C$_2$PSV$_4$ (P-6m2), $\mathrm{B_{C}}$ center, 1/8 substitution | optB88-vdW (remark: doubtful: it includes the strain energy of another functional's geometry) | substitutional energy 0.14 eV
chalcopyrite CuGaTe2 (I-42d), Bi substituting for Ga, 1 in 8 | rev-vdW-DF2 | calculated highest occupied to lowest unoccupied eigenvalue gap 0.041 eV
Fe$_6$IrSn (C2/m) | DFT (r2SCAN) | cell volume per atom 13.3 Å³/atom
LiRhS2 (P-3m1) | PET-OMat-S (machine-learned potential) | elastic constant C$_{44}$ 30.51 GPa | polycrystalline Poisson's ratio ν (Hill average) 0.274 | speed of sound (longitudinal, polycrystalline) 5.287 km/s | transverse elastic wave velocity in the polycrystal 2.952 km/s | Debye temperature from elastic constants 389.3 K
Cu$_2$Se$_3$Si (Imm2), $\mathrm{Sb_{Se}}$ center (next to 3 Cu and 1 Si), 1/15 substitution | DFT (LDA) (remark: doubtful: it includes the strain energy of another functional's geometry) | substitutional energy 1.60 eV
InZn$_3$ (Cmcm) | DFT-PBEsol | lattice parameter along the a axis 5.264 Å | unit cell dimension b 12.55 Å | lattice parameter c 4.181 Å | D$_{calc}$ 7.474 g/cm3 | mean NN distance 2.617 Å | closest atom–atom distance 2.522 Å
AgAl$_4$Co$_2$Ir (R-3m), (11-20)-oriented surface, 6.3 Å thick | DFT (r2SCAN) | γ$_{surf}$ 1.62 J/m^2
AgCuIn$_8$Ni$_2$ (P422), (110)-oriented surface, 4.6 Å thick | BEEF-vdW (remark: doubtful) | density of states within about 0.2 eV of the Fermi energy 0.619 states/eV per atom
Ag$_2$Ba$_4$O (P2$_1$/m), (100)-oriented surface, 14.6 Å thick | r2SCAN+rVV10 | workfunction 2.32 eV
Nb$_6$PtW (I4/mmm), (100)-oriented surface, 4.6 Å thick | DFT (r2SCAN) | mean NN distance 2.654 Å | distance between the top and bottom atomic planes of the slab 2.218 Å | closest atom–atom distance 2.568 Å
Ga$_2$Ge$_2$Y$_5$ (Cm) | optB88-vdW | density of states within about 0.4 eV of the Fermi energy 0.715 states/eV per atom
P$_4$Rh$_6$Sc (P-6), $\mathrm{Ag_{Rh}}$ center (11-fold site), 1/18 substitution | optPBE-vdW (remark: doubtful: it includes the strain energy of another functional's geometry) | substitutional energy 1.76 eV
Al$_2$CuSc$_3$, (101)-cut slab, thickness ≈ 12 Å, indexed as {310} in the underlying cubic cell, Mg substituted for the outermost Al | hybrid DFT (HSE06) | calculated bandgap 0.00 eV
O$_3$PbRb$_2$ (Pnma) | DFT-PBEsol | E$_{form}$ -1.25 eV per atom
Al$_4$CaO$_7$ (C2/c), $\mathrm{C_{O}}$ center (site 1 of 4), 1/28 substitution | SevenNet-l3i5 (machine-learned potential) | substitutional energy 8.68 eV
FeN$_3$Sr$_3$ (P6$_3$/m), $\mathrm{Bi_{Sr}}$ center, 1/12 substitution | DFT (r2SCAN) | density of states within about 0.4 eV of the Fermi energy 0.115 states/eV per atom | spin polarization P close to the Fermi level -22.69 % | net μ$_{spin}$ per cell 0.996 μB | max. atomic spin moment m$_s$ 1.721 μB
MoNiSi (Pnma) | PET-OMat-S (machine-learned potential) | E$_{form}$ -0.49 eV per atom
AgBaBiTe$_3$ (P2$_1$/m) | HISS | calculated E$_g$ (direct) 1.563 eV
Sc3Zr2N4 (R-3m), (10-11) surface, 8.3 Å film | DFT (r2SCAN) | workfunction 3.66 eV
HfZrCoSi2 (C2/m) | DFT-PBEsol (remark: without LO-TO splitting) | ω$_{max}$(Γ) 432 1/cm
Ga$_2$PdRu (Fm-3m), $\mathrm{Fe_{Ru}}$ center, 1/8 substitution | PBEsol+DMFT | highest long-lived on-site d-electron moment in the paramagnetic (PM) phase 1.111 μB | largest instantaneous d-electron local moment 1.964 μB
Nb$_2$SnTi (P4$_2$/mmc), $\mathrm{Sn_{Nb}}^{×}$ center, 32-site supercell, all Δμ = 0 relative to the elemental phases | PET-MAD-S 1.6 (machine-learned potential) | formation energy E$_f$ 0.50 eV
FePt3 (P4/mmm), Si substituting for Pt (site 2 of 2), 1 in 24 | DFT (r2SCAN) | density of states within about 0.4 eV of the Fermi energy 0.647 states/eV per atom | net μ$_{spin}$ per cell 0.094 μB | max. atomic spin moment m$_s$ 3.628 μB
ε-Ag$_3$Sn, (100)-oriented surface, 7.2 Å thick | DFT (LDA) (remark: doubtful: it includes the strain energy of another functional's geometry) | γ$_{surf}$ 0.96 J/m^2
Co3Cu (P-6m2) | r2SCAN+rVV10 | density of states within about 0.4 eV of the Fermi energy 0.716 states/eV per atom | spin polarization P close to the Fermi level -62.34 % | max. atomic spin moment m$_s$ 1.944 μB
Sn8Ge2S9Se (P1), neutral S-on-Sn antisite (site 5 of 8), 40-atom cell, from the pure elements | rMS-RPBEl (remark: doubtful: it includes the strain energy of another functional's geometry) | formation energy E$_f$ 1.83 eV
Sn2OFBr (Cmme), (110) surface, 7.7 Å film | DFT (r2SCAN) | EA 3.20 eV
Mg$_2$O$_4$Si (Fd-3m), $\mathrm{Mo_{Si}}$ center, 1/8 substitution | AM05+U | net μ$_{spin}$ per cell 2.001 μB | max. atomic spin moment m$_s$ 1.804 μB
Ga$_6$HfMo (P4/mmm) | rev-vdW-DF2 | density of states within about 0.4 eV of the Fermi energy 0.420 states/eV per atom
CaCu$_2$Ga$_3$ (P6/mmm), $\mathrm{Ga_{Cu}}^{×}$ center, 36 atoms/cell | r2SCAN+D3(BJ) | density of states within about 0.4 eV of the Fermi energy 0.235 states/eV per atom
Cs$_5$F$_4$H (I4/m), (110)-oriented surface, 13.4 Å thick | hybrid DFT (HSE06) | calculated E$_g$ (direct) 3.778 eV
O$_8$TiVW$_2$ (Imm2), (100)-oriented surface, 10.1 Å thick | hybrid DFT (HSE06) | max. atomic spin moment m$_s$ 1.266 μB